DFT results

Within r²SCAN, the ZrSb2(101) surface (space group Pnma) is found to have a specific surface energy of 0.8 J/m^2. Within r²SCAN, the Zr2CoCuSn2(112) surface (space group I-42d) (no spin) is found to have a specific surface energy of 1.8 J/m^2. The (010) surface of Cu3NbO4 (space group Pnma) (another cut) was studied in r²SCAN, where its specific surface energy equals 0.6 J/m^2. the Cu7Al(111) surface (space group Fm-3m) was studied in r²SCAN, where its specific surface energy equals 1.5 J/m^2. Within r²SCAN, the ScPt2In7(105) surface (space group I4/mmm) is found to have a specific surface energy of 0.9 J/m^2. Within r²SCAN, the Tb2HfAl9(110) surface (space group P4/mmm) is found to have a specific surface energy of 1.4 J/m^2. Within r2SCAN+rVV10, the Zn2GaBi5(20-1) surface (space group Cm) is found to have a specific surface energy of 0.4 J/m^2. Within r2SCAN+rVV10, the (100) surface of Cu2ZnGeTe3S (space group Cm) is found to have a specific surface energy of 0.5 J/m^2. The (01-18) surface of MgZnSe2 (space group R3m) was studied in r²SCAN, where its specific surface energy equals 0.5 J/m^2. the La3AgSnSe7(0001) surface (space group P63) was studied in r2SCAN+rVV10, where its specific surface energy equals 0.8 J/m^2. Within r²SCAN, the ThPd2Si2(112) surface (space group I4/mmm) is found to have a specific surface energy of 1.5 J/m^2. the Ge3Se4(20-1) surface (space group C2/m) was studied in r2SCAN+rVV10, where its specific surface energy equals 0.3 J/m^2. Within r2SCAN+rVV10, the Hf2Se3(31-1) surface (space group Cc) is found to have a specific surface energy of 0.9 J/m^2. the K2Ag4In3(001) surface (space group C2/m) was studied in r²SCAN, where its specific surface energy equals 0.3 J/m^2. the LuTi8Nb8Sb7O48(1-10) surface (space group P1) was studied in r²SCAN, where its specific surface energy equals 0.8 J/m^2. The (101) surface of Ag2MgGeSe4 (space group I-4) was studied in r2SCAN+rVV10, where its specific surface energy equals 0.5 J/m^2.